- Ge5Pr2Ru3 [P4/mnc]: DFT (PBEsol) Hubbard-I promotion energy of an f electron into empty conduction states 3.6 eV